First-principles data

huntite-type yttrium chromium borate | r2SCAN+U | N_V (300 K) 1.4e+20 per cm³ | spacing between the uppermost valence band and the next one of like spin 0.04 eV | magnitude of the VBM offset between spin channels 1.00 eV
C4H12N2O10P2V2 (space group P21/c) | r2SCAN+U+rVV10 | N_V (300 K) 8.6e+20 per cm³ | spacing between the uppermost valence band and the next one of like spin 0.08 eV